Simulation summary

Formula  Space group  Case  Theory  Remark  Formation enthalpy [eV]
monoclinic In₅Ga₂P₇  Cm  V_P[0] (site 1 of 4), pure-element reservoirs, 28-atom supercell  DFT-PBEsol  -  2.54
trigonal Pt₂Al₃  P-3m1  V_Al[0] (6-fold site), 30-atom supercell, Pt-rich conditions  TPSS  doubtful: it includes the strain energy of another functional's geometry  0.74
monoclinic Hf₃ZrSi₄Se₂S₂  Cm  V_Hf[0] (next to 4 S, 1 Se and 4 Si), pure-element reservoirs, 48-atom supercell  DFT-PBE  doubtful: it includes the strain energy of another functional's geometry  4.68
monoclinic ordered Sc₀.₈Al₀.₂N  C2/m  V_N[0] (next to 1 Al and 5 Sc), pure-element reservoirs, 30-atom supercell  DFT-r2SCAN  -  3.95